Calculated properties

- PbGeSnSSe2 (space group Amm2): B1WC (remark: doubtful: it includes the strain energy of another functional's geometry) energy of mixing from Pb2SnSSe2 and Ge2SnSSe2 in the I4mm structure 26.92 meV/atom